DFT results

Calculations on MoWS₄ (Cmm2) with HSE06 + spin-orbit coupling yield an intrinsic carrier concentration ni at T = 900 K of 1.2e+16 cm^-3. With r2SCAN + spin-orbit coupling, we obtain for Bi2GeS4 (R-3m) (remark: The undoped crystal's own electrons and holes change the coefficient by 10 μV/K or more up to 10¹⁸ per cm³ at 600 K and up to 10¹⁹ at 900 K, and the second set's often at heavier doping and lower temperature too. Those values hang on the gap, and on giving electrons and holes the same relaxation time. r2SCAN usually makes a gap too narrow. HSE06 gives these bands a gap of 0.73 eV) an intrinsic carrier concentration ni at room temperature of 1.2e+15 cm^-3, an intrinsic carrier concentration ni at T = 600 K of 5.7e+17 cm^-3 and an intrinsic carrier concentration ni at T = 900 K of 6.5e+18 cm^-3. With HSE06 + spin-orbit coupling, we obtain for Cu₃SbS₄ (Pmn2₁) an intrinsic carrier concentration ni at room temperature of 5.5e+14 cm^-3, an intrinsic carrier concentration ni at T = 600 K of 2.1e+17 cm^-3 and an intrinsic carrier concentration ni at T = 900 K of 2.8e+18 cm^-3. Calculations on SbS (P3̄m1) with r2SCAN + spin-orbit coupling (remark: The undoped crystal's own electrons and holes change the coefficient by 10 μV/K or more up to 10²⁰ per cm³ at 300 K, up to 10²⁰ at 600 K and up to 10²⁰ at 900 K, and the second set's often at heavier doping and lower temperature too. Those values, of which some even have their sign reversed, hang on the gap, and on giving electrons and holes the same relaxation time. r2SCAN usually makes a gap too narrow. HSE06 gives these bands a gap of 0.05 eV) yield an intrinsic carrier concentration ni at room temperature of 2.5e+19 cm^-3, an intrinsic carrier concentration ni at T = 600 K of 5.8e+19 cm^-3 and an intrinsic carrier concentration ni at T = 900 K of 9.8e+19 cm^-3. With r2SCAN + spin-orbit coupling, we obtain for ZnCaAsF (P4/nmm) an intrinsic carrier concentration ni at T = 900 K of 1.3e+16 cm^-3. With r2SCAN + spin-orbit coupling, we obtain for CuYSrTe₂Se (Cmcm) (remark: The undoped crystal's own electrons and holes change the coefficient by 10 μV/K or more up to 10¹⁸ per cm³ at 900 K, and the second set's often at heavier doping and lower temperature too. Those values hang on the gap, and on giving electrons and holes the same relaxation time. r2SCAN usually makes a gap too narrow. HSE06 gives these bands a gap of 1.10 eV) an intrinsic carrier concentration ni at T = 600 K of 2.2e+16 cm^-3 and an intrinsic carrier concentration ni at T = 900 K of 5.2e+17 cm^-3. With HSE06 + spin-orbit coupling, we obtain for CuAsO₃ (R3̄) an intrinsic carrier concentration ni at T = 600 K of 1e+17 cm^-3 and an intrinsic carrier concentration ni at T = 900 K of 2.4e+18 cm^-3. Calculations on niobium diantimonide (C2/m) with r2SCAN + spin-orbit coupling (remark: The undoped crystal's own electrons and holes change the coefficient by 10 μV/K or more up to 10²⁰ per cm³ at 300 K, up to 10²¹ at 600 K and up to 10²¹ at 900 K, and the second set's often at heavier doping and lower temperature too. Those values, of which some even have their sign reversed, hang on the overlap, and on giving electrons and holes the same relaxation time. HSE06 gives these bands no gap) yield an intrinsic carrier concentration ni at room temperature of 1.9e+20 cm^-3, an intrinsic carrier concentration ni at T = 600 K of 2.5e+20 cm^-3 and an intrinsic carrier concentration ni at T = 900 K of 3.6e+20 cm^-3. Calculations on TlPO4 (Cmcm) with r2SCAN + spin-orbit coupling yield an intrinsic carrier concentration ni at T = 900 K of 1.1e+16 cm^-3. With r2SCAN + spin-orbit coupling, we obtain for As₂Se₂S (R3̄m) (remark: The undoped crystal's own electrons and holes change the coefficient by 10 μV/K or more up to 10¹⁸ per cm³ at 600 K and up to 10¹⁹ at 900 K, and the second set's often at heavier doping and lower temperature too. Those values hang on the gap, and on giving electrons and holes the same relaxation time. r2SCAN usually makes a gap too narrow. HSE06 gives these bands a gap of 0.80 eV) an intrinsic carrier concentration ni at room temperature of 1.1e+14 cm^-3, an intrinsic carrier concentration ni at T = 600 K of 1.4e+17 cm^-3 and an intrinsic carrier concentration ni at T = 900 K of 2.5e+18 cm^-3. With r2SCAN + spin-orbit coupling, we obtain for delafossite-type copper tantalum nitride (remark: The undoped crystal's own electrons and holes change the coefficient by 10 μV/K or more up to 10¹⁸ per cm³ at 600 K and up to 10¹⁹ at 900 K, and the second set's often at heavier doping and lower temperature too. Those values hang on the gap, and on giving electrons and holes the same relaxation time. r2SCAN usually makes a gap too narrow. HSE06 gives these bands a gap of 1.45 eV) an intrinsic carrier concentration ni at T = 600 K of 8.3e+16 cm^-3 and an intrinsic carrier concentration ni at T = 900 K of 2e+18 cm^-3. Calculations on La₂H₅ (I4₁/amd) with HSE06 + spin-orbit coupling yield an intrinsic carrier concentration ni at room temperature of 9.4e+20 cm^-3, an intrinsic carrier concentration ni at T = 600 K of 9.9e+20 cm^-3 and an intrinsic carrier concentration ni at T = 900 K of 1.1e+21 cm^-3. Calculations on PdNi₃Zr₂HfAs₄ (Pm) with HSE06 + spin-orbit coupling yield an intrinsic carrier concentration ni at room temperature of 3.6e+20 cm^-3, an intrinsic carrier concentration ni at T = 600 K of 4.1e+20 cm^-3 and an intrinsic carrier concentration ni at T = 900 K of 5.1e+20 cm^-3. With r2SCAN + spin-orbit coupling, we obtain for C10H8AgN3O2 (P2/c) (remark: The undoped crystal's own electrons and holes change the coefficient by 10 μV/K or more up to 10¹⁹ per cm³ at 900 K, and the second set's often at heavier doping and lower temperature too. Those values hang on the gap, and on giving electrons and holes the same relaxation time. r2SCAN usually makes a gap too narrow. HSE06 gives these bands a gap of 2.16 eV) an intrinsic carrier concentration ni at T = 600 K of 2.6e+16 cm^-3 and an intrinsic carrier concentration ni at T = 900 K of 1.3e+18 cm^-3. With HSE06 + spin-orbit coupling, we obtain for Cs2Te2 (Pbam) an intrinsic carrier concentration ni at T = 900 K of 5.8e+15 cm^-3. With HSE06 hybrid DFT, we obtain for Li3DySb2 (P-3m1) an intrinsic carrier concentration ni at room temperature of 9.3e+17 cm^-3, an intrinsic carrier concentration ni at T = 600 K of 8.5e+18 cm^-3 and an intrinsic carrier concentration ni at T = 900 K of 2.4e+19 cm^-3.